Simulation summary

crystal & symmetry & case & theory & remark & result \\
\hline
complex formation in water (HPO$_4$²⁻ + [In(H$_2$O)$_6$]³⁺ ⇌ [In(HPO$_4$)(H$_2$O)$_5$]⁺ + H$_2$O) & - & ligand, in any protonation state: phosphate & PBE0-D3(BJ)/SMD//B3LYP-D4 with 12 explicit outer waters & the same calculation in ωB97M-V/SMD missed its lab check; the method's mean absolute error on like measurements is 2.2 log units & binding constant expressed as log10 K at 25 °C 8.1 \\
hexagonal La2O3 & P-3m1 & interstitial Ni & r2SCAN with HSE06 band edges & a lower state may be missing; a further charge may be stable & minimum stable charge q$_{min}$ -2 e \\
bare Pt(111) & - & reaction HfCl4 → HfCl3* + Cl* at a full inhibitor layer of butanethiol (bound by BuSH → C4H9S* + ½ H2; 5.4 per nm²), less one molecule per cell,, 1.67 nm² cell & optB88-vdW//r2SCAN+rVV10 & not checked against measurements; the inhibitors move aside, over an unknown barrier & reaction energy to the adsorbed products, relative to the separated reactants -0.87 eV \\
CF3 adsorbed on bare Cu(111) & - & coverage 1.14 per nm², intact & vdW-DF2 & - & closest bonding distance of adsorbate C to surface Cu 2.03 angstrom \\
substitutional Y on the Hf site in freestanding 1T-HfS$_2$ monolayer & - & - & rev-vdW-DF2 & depends on the cell's size; a lower bound, as the guest's own compounds aren't counted; not checked against measurements & E^f[D^0] at the Hf-rich limit, with hcp Y as the Y reservoir 0.33 eV; E^f[D^0] at the S-rich limit, with hcp Y as the Y reservoir -4.38 eV \\
amorphous In-Ga-O with In:Ga = 2:1 & - & In atom (bonded to 6 O; 3.62 Å from the defect) at interstitial H (charge -1; as H on metal; nearest metals In at 1.9 Å, Ga at 2.4 Å, In at 2.6 Å, Ga at 2.9 Å and In at 3.0 Å) & r²SCAN & not checked against measurements; a learned potential made the glass; usually not the lowest form at this charge; without the cell's charged background, about 0.2 eV higher per unit of positive charge; with the core hole its sign may differ & initial-state indium 1s core-electron binding energy minus its mean value in the film without defects -0.39 eV; In 1s binding energy shift without final-state effects, relative to the same atom in the absence of the defect 0.00 eV \\
substrate-free ZrO$_2$ film with a thickness of 8 cation layers, cut parallel to the (101) plane of the polar Pca21 crystal & - & polar axis along c, 3 O per surface replaced by 2 F each, per 37 Å² cell & r2SCAN+rVV10 & not checked against measurements; it may have no barrier to the lower form; only metastable & cation interlayer distance d_1,2, counted from the positive polar face 1.790 angstrom; cation interlayer distance d_2,3, counted from the positive polar face 1.977 angstrom; cation interlayer distance d_3,4, counted from the positive polar face 1.784 angstrom; cation interlayer distance d_4,5, counted from the positive polar face 1.837 angstrom; cation interlayer distance d_5,6, counted from the positive polar face 1.877 angstrom; cation interlayer distance d_6,7, counted from the positive polar face 1.877 angstrom \\
α-quartz SiO$_2$ & - & Cr-on-Si substitution (Cr$_{\mathrm{Si}}$), charge 0, spin 1, about C2 symmetry, nucleus: Si with 4 O at 1.61 to 1.62 Å, 3.13 Å from the atom with the most spin, mean of 2 alike, the higher in isotropic coupling's size of 2 such & PBEsol on HSE06 geometries & - & net spin within the atom's Voronoi cell 0.007 electrons \\
an isolated pair of neutral Co and Cu atoms & - & lowest electronic state found & scalar-relativistic r2SCAN & - & highest occupied orbital eigenvalue ε$_H$ at 2 Å -3.59 eV \\
ligand dissociation (Al(N(CH$_3$)$_2$)3Cl* → Al(N(CH$_3$)$_2$)2Cl* + N(CH$_3$)$_2$*) on the Al termination of RuAl(100) & - & - & harmonic transition-state theory on optB88-vdW//rev-vdW-DF2 & the same calculation in rev-vdW-DF2 missed its lab check on barriers & base-10 logarithm of the forward reaction rate constant in s⁻¹ at 200 °C 6.7; base-10 logarithm of the forward reaction rate constant in s⁻¹ at 300 °C 7.8; base-10 logarithm of the forward reaction rate constant in s⁻¹ at 400 °C 8.5; base-10 logarithm of the per-site reverse rate constant in s⁻¹ at 300 °C and unit coverages 6.2 \\
single Re adatom on suspended graphene with a six-atom vacancy formed by removing one hexagonal ring & - & adsorption site, 66-atom periodic sheet & r2SCAN+rVV10 & - & work function of the face carrying the atom 4.97 eV \\
amorphous Al2O3 with 7.2 OH per nm² & - & reaction O-H* + Mo(PhEt)2 → O-Mo(PhEt)(PhEt·H)* (Mo(PhEt)2 = bis(ethylbenzene)molybdenum) at a full inhibitor layer of acetic acid (bound by AcOH + OH* → C2H3O2* + H2O; 5.4 per nm²), less one molecule per cell,, 1.11 nm² cell, gas at 10 Pa & transition-state theory on rev-vdW-DF2//r2SCAN+rVV10 & not checked against measurements; a surface atom is drawn up, over an unknown barrier; an unconfirmed saddle; one patch of a glass that a learned potential made; the product can fall back, so it assumes a further step that takes 1 s; the reference layer relaxed to a lower form; the slab has a lower form; with estimated vibrations & log10 of net reaction events per site per second at 150 °C, disregarding competing reactions -36.2; log10 of net reaction events per site per second at 250 °C, disregarding competing reactions -32.4; log10 of net reaction events per site per second at 350 °C, disregarding competing reactions -29.8 \\
Nb & Im-3m & free-standing 0.94 nm thick (110) film, 4 atomic layers & PBEsol + non-self-consistent spin-orbit coupling on rescaled r2SCAN geometries & - & N(E$_F$) 1.23 states/(eV atom) \\
InP & F$\bar{4}$3m, No. 216 & under uniaxial tension along [210], all other stress components relaxed & r²SCAN & - & stiffness of the softest long-wavelength acoustic mode at a tensile strain of 22.5% 3.1 GPa \\
amorphous In-Ga-Zn oxide (In:Ga:Zn = 4:2:3) & - & Ga atom (bonded to 4 O at 1.78 to 1.91 Å), defect-free, quenched sample 5 & r2SCAN with semicore states & such values missed their lab check; a learned potential made the glass; the sign means little, as η is near 1 & nuclear quadrupole coupling constant C_Q of ⁷¹Ga -25.0 MHz \\
polar Pca2₁ phase of HfO$_2$ with 12.5 cat.% Sc and compensating vacancies on 3.12% of O sites & - & no applied stress, one SQS realization with cell contents Hf$_{28}$Sc$_4$O$_{62}$ & HSE06 & not checked against measurements & calculated energy gap (counting any defect levels) 5.5 eV \\
gaseous Co(CO)2(NO)(N2) & - & name: dicarbonyl(dinitrogen)(nitrosyl)cobalt & binary-encounter-Bethe (BEB) theory on Hartree-Fock orbitals with an ωB97M-V threshold & not checked against measurements; its ionization threshold is unsure; Hartree-Fock's electronic state may differ from DFT's; spin-contaminated & k$_{iz}$ (Maxwellian, T$_e$ = 2 eV) 2.8e-16 m³/s; k$_{iz}$ (Maxwellian, T$_e$ = 3 eV) 1.8e-15 m³/s; k$_{iz}$ (Maxwellian, T$_e$ = 5 eV) 1.1e-14 m³/s; k$_{iz}$ (Maxwellian, T$_e$ = 10 eV) 6.2e-14 m³/s \\
TiN(111) ending in a complete oxygen layer at the would-be nitrogen sites, with every third O atom bonded to H & - & reaction OH* + aniline → NHPh* + H2O, cell footprint 0.93 nm² & r2SCAN+rVV10 & - & ΔE$_{ZPE}$ of the transition state with respect to the isolated reactants 0.03 eV \\
polar Pca2₁ phase of Hf$_{0.5}$Zr$_{0.5}$O$_2$ with 9.38 cat.% Zn and compensating vacancies on 4.69% of O sites & - & no applied stress, one SQS realization with cell contents Zr$_{15}$Hf$_{14}$Zn$_3$O$_{61}$ & HSE06 & not checked against measurements & cell length a 5.214 angstrom; cell parameter b 5.050 angstrom; unit-cell edge c 5.084 angstrom \\
CH$_2$OH* → CHOH* + H* on the Si-terminated TaSi$_2$(10$\bar{1}$2) surface & - & - & RPBE//rev-vdW-DF2 & not checked against measurements; the surface itself rearranges & ΔE$_r$ (each adsorbed species calculated separately) 0.57 eV \\
O-site F in amorphous In-Ga mixed oxide ([In]:[Ga] = 3:1) & - & parent site O, CN = 4: Ga (1.85 Å), In (2.17, 2.31, 2.32 Å) & r²SCAN & a learned potential made the glass; not checked against measurements; one site in one model; in a larger cell the conduction band may take its electrons; includes a lasting rearrangement of the glass & charge-state transition level (1+/1-) under the CBM -1.72 eV \\
Rh & Fm$\bar{3}$m, No. 225 & [11$\bar{2}$] shear on (111) at fixed hydrostatic p = 8 GPa, other σ$_{ij}$ relaxed, σ and ε taken with respect to the unsheared state at p & PBEsol & not checked against measurements & ideal shear strength (first maximum of the true stress) 15.1 GPa; engineering shear strain γ at the ideal shear strength 15.7 % \\
SiI$_2$N(C(CH$_3$)(NCH$_3$))(CH$_3$) adsorbed on Si-terminated CoSi$_2$(111) & - & - & rev-vdW-DF2 & - & shortest interfacial N–Si bond, adsorbate N to surface Si 1.89 angstrom; shortest interfacial Si–Co bond, adsorbate Si to surface Co 2.22 angstrom; shortest adsorbate-surface Si-Si bond length 2.84 angstrom; max. C-N bond length (adsorbate) 1.47 angstrom; internal C-C bond length of the adsorbate 1.50 angstrom; nitrogen–silicon bond length in the adsorbate 1.86 angstrom \\
amorphous mixed oxide of indium, gallium and zinc in the atomic proportions 2:2:1 & - & O atom (bonded to 1 In, 1 Ga and 1 Zn; to 2 In, 1 Ga and 1 Zn without the defect; 3.75 Å from the defect) at interstitial H (charge +1; as a hydroxyl; nearest metals Ga at 2.3 Å, Ga at 2.4 Å, Ga at 2.6 Å, Zn at 2.7 Å and In at 2.7 Å) & LAK on r2SCAN geometries & such values missed their lab check; a learned potential made the glass & ¹⁷O quadrupolar coupling constant C_Q 4.80 MHz \\